Simulation summary

ordered InI0.5Cl0.5Br2 (space group P1, #1) by rVV10 → average volume per atom 32.5 Å3/atom
ScPtCd (space group I4mm, #107) by r²SCAN → density of states N(E) averaged over approximately EF ± 0.2 eV 0.287 states/eV per atom, average vF 6.046 10⁵ m/s, polarization-averaged intraband plasma energy 4.030 eV, in-plane Drude plasma frequency 4.607 eV, intraband plasma energy for polarisation parallel to the c axis 2.505 eV, (ρλ)_avg over directions 19.86 10⁻¹⁶ Ω m²